Simulation summary

H interstitial in amorphous In-Sn-O (In:Sn = 5:1), 155-atom sample no. 4 by HISS (remark: a learned potential made the glass; not checked against measurements) -> transition level below conduction band (+1/-1, between each charge's most stable site, counting only the hydride at -1) -0.99 eV, transition level below conduction band (+1/-1, between each charge's most stable site) -0.53 eV
an interstitial O2 molecule in amorphous In-Zn oxide (In:Zn = 1:2), mean over sites beside voids by DFT-r2SCAN (remark: a learned potential made the glass; not checked against measurements, and a related check on crystals missed) -> transition level below conduction band (0/-2) 0.36 eV, transition level below conduction band (0/-1) 0.56 eV
H interstitial in amorphous In-W-Zn-O (In:W:Zn = 3:1:2), 155-atom sample no. 3 by HISS (remark: a learned potential made the glass; not checked against measurements) -> transition level below conduction band (+1/-1, between each charge's most stable site, counting only the hydride at -1) -0.16 eV, transition level below conduction band (+1/-1, between each charge's most stable site) 0.09 eV
fluorine substituting for oxygen in amorphous In2O3, at an O site originally bonded to In at 2.12 Å, In at 2.12 Å, In at 2.18 Å, In at 2.25 Å by HSE06 (relaxed in HSE06) (remark: a learned potential made the glass; not checked against measurements; one site in one model; one of its charges may have a lower form; the ion has left its site, so it's more like an interstitial near a neutral vacancy) -> transition level below conduction band (+1/-1) -1.53 eV
O interstitial in amorphous In-Ga-Zn-O (In:Ga:Zn = 2:3:1), at a site where it rests at charge 0 as a peroxide ion, with O bonded to Ga at 1.97 Å, In at 2.33 Å, In at 2.57 Å, and O bonded to In at 2.28 Å, In at 2.43 Å by DFT-r2SCAN (remark: a learned potential made the glass; not checked against measurements, and a related check on crystals missed; the RPA puts such levels lower in energy; one site in one model) -> transition level below conduction band (0/-2) 1.01 eV
interstitial O in amorphous InGaZnO4 of low density (5.53 g/cm³), at a site where it rests at charge 0 as a peroxide ion, with O bonded to Zn at 2.06 Å, Ga at 2.28 Å, In at 2.38 Å, and O bonded to Zn at 2.01 Å, In at 2.19 Å by DD-PBE0 (remark: a learned potential made the glass; not checked against measurements, and a related check on crystals missed; one site in one model) -> transition level below conduction band (0/-2) 1.35 eV, transition level above valence band (0/-2) 2.43 eV
H interstitial in amorphous Sn-Zn-O (Sn:Zn = 1:1), 155-atom sample no. 5 by HSE06 (relaxed in HSE06) (remark: a learned potential made the glass; not checked against measurements; the RPA puts such levels lower in energy) -> transition level below conduction band (+1/-1, between each charge's most stable site, counting only the hydride at -1) -0.91 eV, transition level below conduction band (+1/-1, between each charge's most stable site) -0.62 eV
V_O filled by one H in amorphous In-Ga-O, In:Ga = 1:2, mean over 3 sites with 1 In + 3 Ga around the site by DFT-HSE06 (remark: a learned potential made the glass; not checked against measurements; the RPA puts such levels lower in energy; some of its traps are shallow in r2SCAN, and may ionise in a larger cell; at some sites another trap is over 1 eV lower) -> transition level below conduction band (+1/-1) -0.69 eV, transition level below conduction band (+1/-1, after any downhill hop at each charge) -0.69 eV
O interstitial in amorphous In-Ga-Zn-O (In:Ga:Zn = 2:1:2), at a site where it rests at charge 0 as a peroxide ion, with O bonded to Zn at 1.99 Å, Zn at 2.05 Å, and O bonded to Ga at 2.10 Å, In at 2.24 Å, Zn at 2.25 Å by DFT-HSE06 (remark: a learned potential made the glass; not checked against measurements, and a related check on crystals missed; a single hole may be bound too weakly; one site in one model) -> transition level below conduction band (-1/-2) 1.52 eV, transition level above valence band (-1/-2) 0.72 eV
substitutional F on the O site in amorphous Ga-Zn-O (Ga:Zn = 1:2), at an O site originally bonded to Ga at 1.89 Å, Ga at 1.95 Å, Zn at 2.09 Å, Zn at 2.15 Å by HISS (remark: a learned potential made the glass; not checked against measurements; one site in one model; may include the glass's own relaxation) -> transition level below conduction band (+1/-1) 0.19 eV
rhombohedral MoS2, F(S) center, on the 3a site with 3 Mo neighbours at a mean 2.40 Å by DFT-HSE06 (remark: a charge may not be stable; this method missed its lab check) -> transition level below conduction band (0/-1) 0.06 eV
H interstitial in amorphous In-Mg-O (In:Mg = 5:1), mean over sites by HISS (remark: a learned potential made the glass; not checked against measurements) -> transition level below conduction band (+1/-1, counting only the hydride at -1) -0.96 eV
substitutional F on the O site in amorphous Ga-Zn-O (Ga:Zn = 2:1), at an O site originally bonded to Ga at 1.80 Å, Ga at 1.84 Å, Zn at 2.13 Å by HSE06 (relaxed in HSE06) (remark: a learned potential made the glass; not checked against measurements; one site in one model; one of its charges may have a lower form; the ion has left its site, so it's more like an interstitial near a neutral vacancy) -> transition level below conduction band (+1/-1) -0.15 eV
interstitial O in amorphous In-Ga-Zn oxide (In:Ga:Zn = 1:2:1), at a site where it rests at charge 0 as a peroxide ion, with O bonded to Ga at 1.93 Å, Zn at 1.99 Å, and O bonded to Ga at 1.84 Å by HISS (remark: a learned potential made the glass; not checked against measurements, and a related check on crystals missed; one site in one model) -> transition level below conduction band (0/-2) 1.58 eV, transition level above valence band (0/-2) 2.24 eV
self-trapped holes (a peroxide at charge +2) in amorphous In-Ga oxide (In:Ga = 1:5), on atoms within a few Å of an O site at the top of the valence band, originally bonded to Ga at 1.77 Å, Ga at 1.78 Å by HISS (remark: a learned potential made the glass; not checked against measurements, and a related check on crystals missed; one site in one model) -> transition level below conduction band (+2/0) 2.49 eV, transition level above valence band (+2/0) 1.65 eV
substitutional F on the O site in amorphous In-Ga-O (In:Ga = 2:1), at an O site originally bonded to In at 2.12 Å, In at 2.15 Å, In at 2.24 Å, In at 2.26 Å by DFT-r2SCAN (remark: a learned potential made the glass; not checked against measurements; one site in one model; one of its charges may have a lower form; in a larger cell the conduction band may take its electrons; it settled at another place or with other bonds; includes a lasting rearrangement of the glass) -> transition level below conduction band (+1/-1) -1.54 eV
substitutional N on the O site in amorphous Ga-Zn-O (Ga:Zn = 5:1), at an O site originally bonded to Ga at 1.84 Å, Ga at 1.86 Å, Ga at 2.01 Å by HISS (remark: a learned potential made the glass; not checked against measurements, and a related check on crystals missed; one site in one model; may include the glass's own relaxation; includes a lasting rearrangement of the glass) -> transition level below conduction band (+1/-1) 2.01 eV, transition level above valence band (+1/-1) 2.54 eV
alpha-SnO (space group P4/nmm), Cr(i) center by DFT-HSE06 (remark: an unsure finite-size correction; a lower state may be missing; less sure for a partly filled d or f shell; this method missed its lab check) -> transition level below conduction band (+1/0) 0.01 eV
H interstitial in amorphous In-Ge-O (In:Ge = 5:1), mean over sites by DFT-r2SCAN (remark: a learned potential made the glass; not checked against measurements; the RPA puts such levels lower in energy; some of its traps are shallow in r2SCAN, and may ionise in a larger cell) -> transition level below conduction band (+1/-1) -1.08 eV, transition level below conduction band (+1/-1, after any downhill hop at each charge) -1.09 eV
vacant O site in amorphous In–Hf oxide (In:Hf = 5:1), mean over sites by HSE06 (relaxed in HSE06) (remark: a learned potential made the glass; not checked against measurements; the RPA puts such levels lower in energy; leaves out sites that trap nothing, so probably too deep for the whole film; some of its traps are shallow in r2SCAN, and may ionise in a larger cell) -> transition level below conduction band (+2/0) -0.40 eV, transition level below conduction band (+2/0, after any downhill hop at each charge) -0.55 eV